First-principles data

At the HSE06 level, a neutral Zr-on-Ni antisite (Zr_Ni) in ZrNiGe₂ in P4/nmm, no. 129 (pure-element reservoirs, 32-atom supercell) (remark: doubtful: it includes the strain energy of another functional's geometry) shows a formation enthalpy of 0.77 eV.